DFT results

DFT (r2SCAN) run on monoclinic zirconium dioxide, (Cl_{O} + Ca_{Zr}) complex, -1 charge state, on the oxygen site with 3 zirconium neighbors between 2.05 and 2.16 Å (remark: such values missed their lab check) finished: initial-state O 1s BE shift vs. the perfect crystal (avg. of 2 atoms, 2.2 Å from defect center) = -0.54 eV, initial-state O 1s BE shift vs. pristine bulk (one atom, 2.3 Å from defect center) = -0.46 eV, initial-state O 1s BE shift vs. pristine bulk (one atom, 2.6 Å from defect center) = -0.68 eV, initial-state O 1s BE shift vs. pristine bulk (one atom, 3.0 Å from defect center) = -0.25 eV, initial-state O 1s BE shift vs. the perfect crystal (avg. of 2 atoms, 3.4 Å from defect center) = -0.56 eV, initial-state O 1s BE shift vs. the perfect crystal (avg. of 2 atoms, 3.5 Å from defect center) = -0.21 eV
DFT (r2SCAN) run on monoclinic HfO2 in P21/c, C on O's site next to Ti on Hf's site, charge +2, on the O site with 3 Hf at 2.04 to 2.14 Å (remark: such values missed their lab check) finished: initial-state O 1s BE shift vs. pristine bulk (one atom, 3.2 Å from defect center) = 0.33 eV, initial-state O 1s BE shift vs. pristine bulk (one atom, 3.3 Å from defect center) = 0.47 eV, mean O 1s BE shift vs. defect-free bulk in the initial-state approximation (2 atoms 3.4 Å from the defect centre, lower-valued of 2 groups at this distance) = 0.41 eV, O 1s BE shift vs. defect-free bulk in the initial-state approximation (single atom 3.4 Å from the defect centre, higher-valued of 2 environments at this distance) = 0.51 eV, initial-state O 1s BE shift vs. pristine bulk (one atom, 4.2 Å from defect center) = 0.70 eV
DFT (r2SCAN) run on HfZrO₄ (HZO) in Pc, #7, (Ga_{Hf} + Al_{Hf}) complex, polar orthorhombic, layer-by-layer Hf/Zr ordering on (001), defect charge -2 (remark: such values missed their lab check) finished: O 1s BE shift vs. defect-free bulk in the initial-state approximation (single atom 2.9 Å from the defect centre, 2nd highest in value of 3 environments at this distance) = -0.37 eV, initial-state O 1s ΔBE referenced to the defect-free host (1 atom, distance to defect center 2.9 Å, algebraic maximum over 3 nonequivalent sites at that distance) = -0.19 eV, initial-state O 1s BE shift vs. pristine bulk (one atom, 3.3 Å from defect center) = -0.21 eV, initial-state O 1s BE shift vs. pristine bulk (one atom, 3.5 Å from defect center) = -0.22 eV, initial-state O 1s ΔBE referenced to the defect-free host (1 atom, distance to defect center 3.7 Å, algebraic minimum over 2 nonequivalent sites at that distance) = -0.94 eV, O 1s BE shift vs. defect-free bulk in the initial-state approximation (single atom 3.7 Å from the defect centre, higher-valued of 2 environments at this distance) = -0.44 eV
DFT (r2SCAN) run on beta-Ga2O3 in C2/m, Be on Ga's site next to S on O's site, charge +3, on the O site with 4 Ga at 1.87 to 2.07 Å and the Ga site with 6 O at 1.94 to 2.07 Å (remark: such values missed their lab check) finished: mean O 1s BE shift vs. defect-free bulk in the initial-state approximation (2 atoms 2.1 Å from the defect centre, lower-valued of 2 groups at this distance) = 1.31 eV, initial-state O 1s core-level binding energy shift relative to the pristine crystal, averaged over 2 atoms at 2.1 Å from the defect center (higher value of 2 inequivalent site types at that distance) = 2.86 eV, initial-state O 1s BE shift vs. pristine bulk (one atom, 2.6 Å from defect center) = 0.99 eV, initial-state O 1s BE shift vs. pristine bulk (one atom, 3.0 Å from defect center) = 1.48 eV, initial-state O 1s BE shift vs. pristine bulk (one atom, 3.6 Å from defect center) = 0.85 eV, initial-state O 1s BE shift vs. pristine bulk (one atom, 3.8 Å from defect center) = 1.02 eV
DFT (r2SCAN) run on bixbyite In2O3 in Ia-3, Ga on In's site next to Ti on In's site, charge +1, on the In site with 6 O at 2.13 to 2.23 Å (remark: such values missed their lab check) finished: initial-state O 1s ΔBE referenced to the defect-free host (1 atom, distance to defect center 2.9 Å, algebraic minimum over 2 nonequivalent sites at that distance) = 0.25 eV, O 1s BE shift vs. defect-free bulk in the initial-state approximation (single atom 2.9 Å from the defect centre, higher-valued of 2 environments at this distance) = 0.44 eV, initial-state O 1s BE shift vs. pristine bulk (one atom, 3.6 Å from defect center) = 0.45 eV, initial-state O 1s BE shift vs. pristine bulk (one atom, 3.8 Å from defect center) = 0.44 eV, initial-state O 1s BE shift vs. pristine bulk (one atom, 3.9 Å from defect center) = 0.36 eV, initial-state O 1s BE shift vs. pristine bulk (one atom, 4.0 Å from defect center) = 0.20 eV
DFT (r2SCAN) run on alpha-quartz germania in P3₁21, #152, (V_{Ge} + F_{O}) complex, q = -1 (remark: such values missed their lab check) finished: initial-state O 1s BE shift vs. pristine bulk (one atom, 4.6 Å from defect center) = -1.42 eV, initial-state O 1s BE shift vs. pristine bulk (one atom, 4.7 Å from defect center) = -1.01 eV, initial-state O 1s BE shift vs. pristine bulk (one atom, 4.8 Å from defect center) = -0.33 eV, initial-state O 1s BE shift vs. pristine bulk (one atom, 6.1 Å from defect center) = -1.25 eV
DFT (r2SCAN) run on alpha-Al2O3 in R-3c, C on Al's site next to La on Al's site, charge +1 (remark: such values missed their lab check) finished: initial-state O 1s BE shift vs. pristine bulk (one atom, 2.9 Å from defect center) = -0.23 eV, initial-state O 1s BE shift vs. pristine bulk (one atom, 3.0 Å from defect center) = 0.09 eV, initial-state O 1s ΔBE referenced to the defect-free host (1 atom, distance to defect center 3.2 Å, algebraic minimum over 2 nonequivalent sites at that distance) = -1.10 eV, O 1s BE shift vs. defect-free bulk in the initial-state approximation (single atom 3.2 Å from the defect centre, higher-valued of 2 environments at this distance) = 0.46 eV, initial-state O 1s BE shift vs. pristine bulk (one atom, 3.5 Å from defect center) = 0.14 eV, initial-state O 1s BE shift vs. pristine bulk (one atom, 3.6 Å from defect center) = -0.22 eV
DFT (r2SCAN) run on rhombohedral LAO, (V_{La} + N_{O}) complex, q = +2 (remark: such values missed their lab check) finished: initial-state O 1s BE shift vs. pristine bulk (one atom, 3.3 Å from defect center) = -0.23 eV, initial-state O 1s BE shift vs. pristine bulk (one atom, 3.6 Å from defect center) = 0.04 eV, initial-state O 1s ΔBE referenced to the defect-free host (1 atom, distance to defect center 3.8 Å, algebraic minimum over 2 nonequivalent sites at that distance) = 0.46 eV, O 1s BE shift vs. defect-free bulk in the initial-state approximation (single atom 3.8 Å from the defect centre, higher-valued of 2 environments at this distance) = 0.53 eV, initial-state O 1s BE shift vs. pristine bulk (one atom, 3.9 Å from defect center) = 0.36 eV, initial-state O 1s BE shift vs. pristine bulk (one atom, 4.1 Å from defect center) = 0.37 eV
DFT (r2SCAN) run on hexagonal lanthana in P3̄m1, #164, (Si_{La} + Si_{La}) complex, q = 0 (remark: such values missed their lab check) finished: initial-state O 1s BE shift vs. pristine bulk (one atom, 1.5 Å from defect center) = 0.08 eV, initial-state O 1s BE shift vs. pristine bulk (one atom, 2.0 Å from defect center) = 0.14 eV, initial-state O 1s BE shift vs. the perfect crystal (avg. of 2 atoms, 2.3 Å from defect center) = 0.42 eV, initial-state O 1s BE shift vs. the perfect crystal (avg. of 2 atoms, 3.2 Å from defect center) = 0.39 eV, initial-state O 1s BE shift vs. pristine bulk (one atom, 3.5 Å from defect center) = -0.32 eV, initial-state O 1s BE shift vs. pristine bulk (one atom, 3.8 Å from defect center) = 0.63 eV
DFT (r2SCAN) run on HfSiO₄ (hafnium orthosilicate) in I4₁/amd, #141, (Hᵢ + N_{O}) complex, q = +2 (remark: such values missed their lab check) finished: initial-state O 1s BE shift vs. pristine bulk (one atom, 2.7 Å from defect center) = 1.07 eV, initial-state O 1s BE shift vs. pristine bulk (one atom, 2.8 Å from defect center) = 0.95 eV, initial-state Si 2p BE shift vs. pristine bulk (one atom, 2.9 Å from defect center) = 0.60 eV, initial-state Si 2p BE shift vs. pristine bulk (one atom, 3.1 Å from defect center) = 1.24 eV, initial-state O 1s BE shift vs. pristine bulk (one atom, 3.1 Å from defect center) = 0.87 eV, initial-state O 1s BE shift vs. pristine bulk (one atom, 3.3 Å from defect center) = 0.68 eV
DFT (r2SCAN) run on rutile (titania), (Hᵢ + Mg_{Ti}) complex, q = -1 (remark: such values missed their lab check) finished: initial-state O 1s BE shift vs. pristine bulk (one atom, 1.1 Å from defect center) = 0.39 eV, initial-state O 1s BE shift vs. pristine bulk (one atom, 1.8 Å from defect center) = -0.23 eV, initial-state O 1s BE shift vs. pristine bulk (one atom, 2.2 Å from defect center) = -0.32 eV, initial-state O 1s BE shift vs. pristine bulk (one atom, 2.5 Å from defect center) = -0.32 eV, initial-state O 1s BE shift vs. pristine bulk (one atom, 2.7 Å from defect center) = -0.06 eV, initial-state O 1s ΔBE referenced to the defect-free host (1 atom, distance to defect center 2.8 Å, algebraic minimum over 2 nonequivalent sites at that distance) = -0.19 eV
DFT (r2SCAN) run on cubic yttria in Ia3̄, #206, (Ge_{Y} + F_{O}) complex, q = 0, Y site (6 × O, 2.28 Å) (remark: such values missed their lab check) finished: mean O 1s BE shift vs. defect-free bulk in the initial-state approximation (2 atoms 2.7 Å from the defect centre, lower-valued of 2 groups at this distance) = -0.53 eV, initial-state O 1s core-level binding energy shift relative to the pristine crystal, averaged over 2 atoms at 2.7 Å from the defect center (higher value of 2 inequivalent site types at that distance) = 0.41 eV, initial-state O 1s ΔBE referenced to the defect-free host (1 atom, distance to defect center 3.4 Å, algebraic minimum over 2 nonequivalent sites at that distance) = 0.10 eV, O 1s BE shift vs. defect-free bulk in the initial-state approximation (single atom 3.4 Å from the defect centre, higher-valued of 2 environments at this distance) = 0.62 eV, initial-state O 1s BE shift vs. pristine bulk (one atom, 3.5 Å from defect center) = -0.05 eV, initial-state O 1s ΔBE referenced to the defect-free host (1 atom, distance to defect center 3.7 Å, algebraic minimum over 2 nonequivalent sites at that distance) = -0.09 eV